1. orthorhombic MgZr2O5 (No. 63): r2SCAN meta-GGA mass that the first step takes up from ice 6.3 %
2. monoclinic Al4SiO8 (No. 12): r2SCAN meta-GGA mass that the first step takes up from ice 6.8 %
3. rhombohedral MgAl10O16 (No. 160): r2SCAN meta-GGA mass that the first step takes up from ice 13.1 %